orthorhombic Sc$_{8}$Ru$_{2}$Zn in Imm2, no. 44
functional: r²SCAN
V$_{zz}$ at the Ru nucleus: 9.51 ×10²¹ V/m²
η of the EFG at Ru: 0.56
modulus of the ruthenium nuclear quadrupole coupling e²Qq/h: 106 MHz
highest Ru NQR frequency: 30.1 MHz
V$_{zz}$ at the Zn nucleus: -2.92 ×10²¹ V/m²
η of the EFG at Zn: 0.34

monoclinic NaPb$_{2}$SbBr$_{8}$ in P2/m, no. 10
functional: r²SCAN+rVV10
valence-band separation E$_{v1}$ − E$_{v2}$: 0.77 eV

tetragonal CoRh$_{2}$Ir$_{9}$ in P4/mmm, no. 123
functional: r²SCAN
DOS(E$_{F}$) (with SOC): 0.96 per eV per atom
E$_{coh}$ (SOC): 6.06 eV/atom

monoclinic Zr$_{3}$Rh$_{2}$Si$_{4}$ in C2/m, no. 12
functional: r²SCAN
reflectivity at 450 nm: 47 %
reflectivity at 550 nm: 50 %
reflectivity at 633 nm: 55 %
reflectivity at 650 nm: 55 %

monoclinic KBa$_{2}$LaS$_{4}$ in P2/m, no. 10
functional: r²SCAN with spin–orbit coupling
r2SCAN E$_{g}$ w/ SOC: 1.83 eV

orthorhombic Ca$_{2}$YGa$_{8}$ in Immm, no. 71
functional: r²SCAN
mean Bader basin volume V$_{Bader}$ of Ca: 14.6 Å³
mean Bader basin volume V$_{Bader}$ of Y: 17.5 Å³
mean Bader basin volume V$_{Bader}$ of Ga: 22.6 Å³

rhombohedral K$_{3}$Na$_{3}$ZnF$_{8}$ in R$\bar{3}$m, no. 166
functional: r²SCAN
conduction-band effective mass parallel to the ab plane: 0.58 m₀
electron effective mass along the c axis: 0.62 m₀

Ni3Ru2Ir4 in C2/m
functional: r²SCAN
volume-specific absorption cross-section σ$_{abs}$/V of a small sphere in H₂O (400–700 nm): 6.7 μm²/μm³
volume-specific absorption cross-section σ$_{abs}$/V of a small sphere in H₂O (700–1350 nm): 1.9 μm²/μm³

tetragonal Ga$_{5}$Al in I4/mcm, no. 140
functional: r²SCAN
remark: elastically unstable
calculated density: 5.68 g/cm3

La2Mg4CoPd in Amm2
functional: r²SCAN
avg. spin mag. moment per Co (own + induced): 1.29 μ_B

monoclinic RbK3As2O5 in Cm
functional: r²SCAN
enthalpy of formation: -1.71 eV/atom

monoclinic RhSeF in C2/m, no. 12
functional: r²SCAN+rVV10
electron effective mass along the c axis: 0.44 m₀
conduction-band effective mass along the bc-plane normal: 0.64 m₀
electron effective mass along [010]: 0.88 m₀

tetragonal Nb$_{2}$Rh$_{2}$InBi in I$\bar{4}$2d, no. 122
functional: HSE06
calculated direct band gap: 0.96 eV
calculated energy gap including spin-orbit interaction: 0.88 eV
calculated smallest same-k valence-to-conduction gap with SOC: 0.88 eV

tetragonal AgGa$_{2}$ in P4/mmm, no. 123
functional: r²SCAN
remark: metallic, and in good metals electrons carry most of the heat
B/G: 2.79
longitudinal wave speed c$_{L}$: 3.77 km s⁻¹
shear wave velocity: 1.86 km s⁻¹
average sound velocity: 2.08 km s⁻¹
θ$_{Debye}$: 237 K
lower limit of lattice thermal conductivity: 0.61 W/m-K

orthorhombic La$_{2}$NiAu in Pmn2$_{1}$, no. 31
functional: r²SCAN
minimum nickel–gold bond distance d$_{min}$: 2.92 angstrom
minimum lanthanum–nickel bond distance d$_{min}$: 3.00 angstrom

monoclinic AgAuSn$_{2}$Te$_{4}$ in P2/m, no. 10
functional: r²SCAN+rVV10
mean atoms-in-molecules (AIM) charge on Ag: 0.19 e
mean atoms-in-molecules (AIM) charge on Au: -0.17 e
mean atoms-in-molecules (AIM) charge on Sn: 0.70 e
mean atoms-in-molecules (AIM) charge on Te: -0.36 e